First-principles data

Al₁₂ScZr₃ in P4mm, no. 99
functional: MACE-MPA-0 (machine-learned potential)
wavenumber of the lowest-lying optical phonon at the Brillouin zone centre (negative if imaginary): 76.73 cm-1

AlGaP₂ in P3m1, no. 156
functional: PET-OMAD-S (machine-learned potential)
wavenumber of the lowest-lying optical phonon at the Brillouin zone centre (negative if imaginary): 82.15 cm-1

ilmenite sodium antimonate in R3̄, no. 148, (0001) in-plane biaxial strain of +1.2%
functional: PET-OMAD-S (machine-learned potential)
wavenumber of the lowest-lying optical phonon at the Brillouin zone centre (negative if imaginary): 144.4 cm-1

La₂LuO₆Sc in P6̄m2, no. 187
functional: GGA-PBEsol
wavenumber of the lowest-lying optical phonon at the Brillouin zone centre (negative if imaginary): 69.01 cm-1
⟨ε∞⟩: 4.347
zero-frequency electronic refractive index (directional average): 2.085
birefringence (ne − no): 0.008

O₄SnTi in Cmmm, no. 65
functional: GGA-PBEsol
wavenumber of the lowest-lying optical phonon at the Brillouin zone centre (negative if imaginary): -95.54 cm-1
⟨ε∞⟩: 5.801
zero-frequency electronic refractive index (directional average): 2.409

WC in Fm-3m, -0.5% biaxial strain in the (110) plane
functional: GGA-PBE
wavenumber of the lowest-lying optical phonon at the Brillouin zone centre (negative if imaginary): 405.7 cm-1

HfO₈Ti₃ in Immm, no. 71, (001)-plane biaxial strain: +2.25%, cell clamped out of plane
functional: GGA-PBEsol
wavenumber of the lowest-lying optical phonon at the Brillouin zone centre (negative if imaginary): -188.3 cm-1
⟨ε∞⟩: 7.183
zero-frequency electronic refractive index (directional average): 2.680

YAu2Tl in Fm-3m, at 1.5 GPa
functional: r²SCAN
wavenumber of the lowest-lying optical phonon at the Brillouin zone centre (negative if imaginary): 70.36 cm-1